{"formula": "bare Ni(100) following nitrogen adsorption, 1.0 × 10¹⁴ cm⁻² N added", "case": "surface area of 0.96 nm² per cell", "xc": "r2SCAN+rVV10", "remark": "from a provisional projection; its electronic state is in doubt", "baseline mean ICOHP per surviving Ni–Ni back bond, prior to modification, surface Ni that goes on to bond 1 added N [eV]": -1.11, "mean ICOHP of the intact Ni–Ni back bonds after modification, for surface Ni bonded to 1 added N [eV]": -0.93}